AsCa2Cu2Sb (space group #187), neutral V_{Cu} (next to 3 Sb), 24-site supercell | r2SCAN meta-GGA | mean outward displacement of first-shell atoms from the defect site -0.103 angstrom | largest atomic shift in the host crystal 0.103 angstrom
Mg3Y3RhPd2 (space group P-62m), (10-10) surface, 19.0 Å film | r2SCAN+D3(BJ)-ATM | workfunction 3.07 eV
Fe3Ga2 (space group #166) | r2SCAN meta-GGA | a 5.002 angstrom | lattice parameter c 18.95 angstrom | mass density 7.449 g cm⁻³ | mean nearest-neighbor separation 2.491 angstrom | shortest nearest-neighbor distance 2.477 angstrom
HfTa2N (space group P4/nmm), Zr substituting for Hf, 1 in 8 | r2SCAN meta-GGA | a 3.292 angstrom | lattice parameter c 11.18 angstrom | mean dopant–neighbour distance over the 5 closest atoms 2.328 angstrom | relative change in mean atomic volume 0.226 %
Ge3Ir2Ti3 (space group #189), (10-10) surface plane, 6.1-Å-thick slab | DFT (PBEsol) | calculated band-gap energy 0.00 eV
AuMg3Zn8 (space group #160) | HSE06 hybrid DFT | ΔH_f -0.13 eV per atom
VSe (space group Pnma) | PET-OMat-S (machine-learned potential) | ΔH_f -0.54 eV per atom
Ir2Si2Sr, thin film exposing the (100) face, ~8 Å thick, indexed on the ordered crystal's axes | TASK | electronic DOS in a window of about ±0.2 eV centered on the Fermi energy 0.488 states/eV per atom
MoS4Te2W2, 2D sheet | vdW-DF3-opt2 (remark: doubtful) | ionization potential 4.94 eV
Al3La3PdSi2 (space group #157), neutral Si_{Al}, 27-atom supercell, elemental reference states | HSE06 hybrid DFT (remark: doubtful: it includes the strain energy of another functional's geometry) | formation energy E_f 0.32 eV
TiTe (titanium(II) telluride) (space group #187) | DFT (PBEsol) | electronic DOS in a window of about ±0.4 eV centered on the Fermi energy 0.520 states/eV per atom
FeIr3Rh12 (space group #123) | HSE06 hybrid DFT | electronic DOS in a window of about ±0.4 eV centered on the Fermi energy 0.797 states/eV per atom | spin polarization near the Fermi level 1.52 % | largest atomic spin magnetic moment 3.752 Bohr magnetons
Nb2TaW3 (space group #123) | r2SCAN+SOC | average volume per atom 16.8 Å³ per atom
Cs2I4Te (space group #139), (101) surface plane, 12.9-Å-thick slab | r2SCAN+D3(BJ)-ATM | E_surf 0.11 J/m²
HfS6Se2Sn3 (space group #6), neutral V_{Sn} (next to 2 S and 4 Se), 24-atom supercell, elemental reference states | rev-vdW-DF2 (remark: doubtful) | formation energy E_f 3.20 eV
CaPbS4Sr2 (space group #10), neutral Ca_{Sr} (site 1 of 2), 32-site supercell | HSE06 hybrid DFT | mean outward displacement of first-shell atoms from the defect site -0.070 angstrom | largest atomic shift in the host crystal 0.078 angstrom
Al5InP3Sb3 (space group #156), Zn_{In}, 1/4 substitution | HSE06 hybrid DFT | calculated maximum bandgap in the neighbourhood of the Fermi energy 0.237 eV | calculated E_LUMO − E_HOMO 0.000 eV
La2PTe (space group #160) | BEEF-vdW | calculated band-gap energy 0.00 eV
Ca2Cu4GeSi (space group #164), (10-10) surface plane, 10.6-Å-thick slab | optB88-vdW | workfunction 3.66 eV
Ag6Au3In2, thin film exposing the (001) face, ~10 Å thick, indexed on the ordered crystal's axes, outermost Ag replaced by Bi | r2SCAN meta-GGA (remark: doubtful) | workfunction 3.85 eV
BaScAu (space group P4/nmm) | PET-OMAD-S (machine-learned potential) (remark: without LO-TO splitting) | highest-frequency Γ mode without LO–TO splitting 223 1/cm
Pt7Ag6 (space group R-3m) | r2SCAN meta-GGA | ΔH_f -0.02 eV per atom
S6Sn2Ti (space group #148), 2D sheet, 1-layer slab | rev-vdW-DF2 | EA 6.45 eV
Ga3InPdSr (space group #63) | r2SCAN meta-GGA | mass density 6.850 g cm⁻³ | mean nearest-neighbor separation 2.756 angstrom | a 4.363 angstrom | cell parameter along the b axis 16.69 angstrom | lattice parameter c 6.898 angstrom | mean nearest-neighbour (NN) separation for indium 2.646 angstrom
Al3InP2Sb2 (space group #156) | HSE06 hybrid DFT | calculated band-gap energy 0.97 eV
LaLi2NaP2 (space group #164) | r2SCAN+SOC | ΔH_f -1.09 eV per atom
N3Sc2Y (space group #59), (100) surface plane, 6.5-Å-thick slab | HISS | ionization potential 3.86 eV
FeNi2Pt2 (space group #160), (11-20) surface plane, 5.3-Å-thick slab | DFT (PBEsol) | net spin moment 1.00 μB/atom
Ag3BrSe3Te (space group #160), N_{Se}, 1/12 substitution | LAK (remark: doubtful: it includes the strain energy of another functional's geometry) | energy of substitution 2.89 eV
Mn2ZrWO8 (space group Cmmm) | SevenNet-0 (machine-learned potential) (remark: not the ground state) | average volume per atom 12.1 Å³ per atom
Al4Ga3In3P6Sb4 (space group #8) | N12-SX (remark: doubtful: it includes the strain energy of another functional's geometry) | energy of mixing ΔE_mix (reference states: In3Al2P3Sb2 and Ga3Al2P3Sb2, both in space group R3m) 4.235 meV per atom
Mg14NiSn (space group Amm2), neutral Mg vacancy (site 1 of 7), 32-atom cell, from the pure elements | AM05 (remark: doubtful: it includes the strain energy of another functional's geometry) | formation energy E_f 0.91 eV